First-principles data

VHf3P4 (space group P3m1, #156) by WC => magnetic moment per atom 0.1 Bohr magnetons per atom
thallium(I) orthovanadate (Tl3VO4) (space group Imm2, #44), -0.75% uniaxial strain along [100] by r²SCAN => strain energy per atom 0.192 meV per atom, uniaxial stress σ (positive in tension) -0.409 GPa
CdMgBe2Se4 (space group I-4, #82) by mBEEF => atomic volume 22 Å³/atom
Zr3Te2Se (space group R32) by vdW-DF3-opt2 => atomic volume 23 Å³/atom
AlGaYAs3 (space group C2221, #20) by r²SCAN => E_f -0.7 eV per atom
SrPb2O2Cl2 (space group C2/m) by r²SCAN+rVV10 => atomic volume 24 Å³/atom
IrNbSi (space group F-43m, #216), on the lattice of NbCoSi by WC (remark: doubtful: the gap is so narrow that the bands may be crossed or inverted) => calculated energy gap 0.0 eV
GaInS2 (space group Ima2, #46) by GGA-PBEsol (remark: doubtful) => mean clamped-ion dielectric constant 10.29, zero-frequency electronic refractive index (directional average) 3.208